Q: What does OFR2 give for HfNb3WC5 [R3m]?
A: The density of states within about 0.4 eV of the Fermi level is 0.332 states/eV per atom.

Task: estimate the r2SCAN-L result for SrCa3Pt8 [Cm].
Answer: density of states within about 0.4 eV of the Fermi level 0.551 states/eV per atom

Task: estimate the HSE03 result for a neutral C vacancy (site 2 of 5) in TaNbC2 [P-1] (32-atom cell).
Answer: density of states within about 0.4 eV of the Fermi level 0.307 states/eV per atom

Q: What does MVS give for L12 TiIr3 [Pm-3m]?
A: The density of states within about 0.4 eV of the Fermi level is 0.596 states/eV per atom.

Q: What does BEEF-vdW give for a vanadium atom occupying a Ge lattice site in Hf5Ge3 [P63/mcm] (site fraction 1/12)?
A: The density of states within about 0.4 eV of the Fermi level is 0.596 states/eV per atom.

Task: estimate the r2SCAN+SOC result for a neutral missing N atom (site 5 of 5) in Nb5WCN5 [Cm] (periodic cell with 36 atoms).
Answer: density of states within about 0.4 eV of the Fermi level 0.256 states/eV per atom

Task: estimate the rev-vdW-DF2 result for A15 V3Ge [Pm-3n].
Answer: density of states within about 0.4 eV of the Fermi level 1.292 states/eV per atom

Task: estimate the r2SCAN result for W2MoAl [Ama2].
Answer: density of states within about 0.4 eV of the Fermi level 0.378 states/eV per atom

Q: What does PBEsol give for a neutral Al vacancy (12-fold site) in PtAl3 [Cmcm] (32-atom cell)?
A: The density of states within about 0.4 eV of the Fermi level is 0.312 states/eV per atom.

Q: What does SOGGA give for neutral antisite Au on the Mg sublattice in SrMg2ScAu4 [R-3m] (periodic cell with 32 atoms)?
A: The density of states within about 0.4 eV of the Fermi level is 0.509 states/eV per atom.

Q: What does HSE12s give for a W atom occupying a Ta lattice site (site 2 of 2) in TaNb3P4 [Cm] (site fraction 1/4)?
A: The density of states within about 0.4 eV of the Fermi level is 0.224 states/eV per atom.

Task: estimate the r2SCAN+SOC result for a Pt atom occupying a Pd lattice site in Pd2Cu13 [P-1] (site fraction 1/4).
Answer: density of states within about 0.4 eV of the Fermi level 0.306 states/eV per atom

Task: estimate the HSE12 result for NiAs-type aluminum arsenide [P63/mmc].
Answer: density of states within about 0.4 eV of the Fermi level 0.133 states/eV per atom

Task: estimate the r2SCAN result for Zr2Pt2GaAl [P-6m2].
Answer: density of states within about 0.4 eV of the Fermi level 0.636 states/eV per atom

Q: What does HSE06 give for Si27PC4 [P1] (long dopant–dopant distance) (remark: doubtful: the cells may differ in a second way, such as a distortion that only some of them made, so their differences needn't come from the stated change)?
A: The density of states within about 0.4 eV of the Fermi level is 0.026 states/eV per atom.

Task: estimate the r2SCAN result for a neutral missing Ir atom in Ca2Ir2GeSi [P4mm] (periodic cell with 24 atoms).
Answer: density of states within about 0.4 eV of the Fermi level 0.470 states/eV per atom

Q: What does r2SCAN give for Cd4FeOSe4 [I-4] (remark: doubtful)?
A: The density of states within about 0.4 eV of the Fermi level is 0.132 states/eV per atom.

Task: estimate the PBEsol result for HfZr2Ru9C3 [P-3m1].
Answer: density of states within about 0.4 eV of the Fermi level 0.331 states/eV per atom and energy of mixing from HfRu3C and ZrRu3C in the Pm-3m structure 0.095 meV/atom

Task: estimate the PBEsol result for Fe2Si [P-3m1].
Answer: density of states within about 0.4 eV of the Fermi level 0.671 states/eV per atom, spin polarisation near the Fermi level 22.54 % and largest spin moment on one atom 2.551 μB

Q: What does HSE12s give for WMoNi2 [P4/mmm]?
A: The density of states within about 0.4 eV of the Fermi level is 0.655 states/eV per atom.

Task: estimate the r2SCAN result for Ti3NbZn8 [P3m1].
Answer: density of states within about 0.4 eV of the Fermi level 0.527 states/eV per atom, spin polarisation near the Fermi level -22.24 % and largest spin moment on one atom 1.248 μB

Q: What does r2SCAN give for Pb substituting for In (12-fold site) in BaPt4In6 [P-6m2] (1 in 18)?
A: The density of states within about 0.4 eV of the Fermi level is 0.343 states/eV per atom.

Task: estimate the MGGAC result for an In atom occupying a Ge lattice site in Sc4GeTe3 [Cmmm] (site fraction 1/4).
Answer: density of states within about 0.4 eV of the Fermi level 0.449 states/eV per atom

Task: estimate the r2SCAN result for a neutral missing Pd atom (14-fold site) in V3Pd4 [P6/mmm] (periodic cell with 28 atoms).
Answer: density of states within about 0.4 eV of the Fermi level 0.932 states/eV per atom

Task: estimate the PBEsol result for a Cu atom occupying an Au lattice site in Mn2AuS4 [Fd-3m] (site fraction 1/4).
Answer: density of states within about 0.4 eV of the Fermi level 0.526 states/eV per atom, spin polarisation near the Fermi level -60.97 %, net spin moment of the cell 19.82 μB and largest spin moment on one atom 2.372 μB

Q: What does OFR2 give for YCoAl5 [P4/mmm]?
A: The density of states within about 0.4 eV of the Fermi level is 0.309 states/eV per atom.

Task: estimate the optB88-vdW result for an I atom occupying a Te lattice site in Nb5Te [C2/m] (site fraction 1/4).
Answer: density of states within about 0.4 eV of the Fermi level 0.832 states/eV per atom

Q: What does HSE06 give for a neutral Ge self-interstitial in Sc7Ge2Te2 [Imm2] (periodic cell with 33 atoms)?
A: The density of states within about 0.4 eV of the Fermi level is 0.581 states/eV per atom.

Q: What does LDA give for Np3Se4 [I-43d]?
A: The density of states within about 0.4 eV of the Fermi level is 2.705 states/eV per atom, the spin polarisation near the Fermi level is 92.10 % and the largest spin moment on one atom is 3.754 μB.

Q: What does PBEsol give for a Cu atom occupying a Ni lattice site in ScPd2Ni [P4/mmm] (12.5% Cu-doped)?
A: The density of states within about 0.4 eV of the Fermi level is 0.827 states/eV per atom, the spin polarisation near the Fermi level is -14.25 % and the largest spin moment on one atom is 0.209 μB.

Task: estimate the r2SCAN+D3(BJ) result for a neutral S vacancy (site 7 of 8) in Hf2TaSnS8 [P3m1] (48-atom cell).
Answer: density of states within about 0.4 eV of the Fermi level 0.276 states/eV per atom

Task: estimate the r2SCAN+D3(BJ)-ATM result for a neutral missing Pt atom (site 1 of 4) in Ti2Pt9Zn [P4/mmm] (periodic cell with 24 atoms).
Answer: density of states within about 0.4 eV of the Fermi level 0.530 states/eV per atom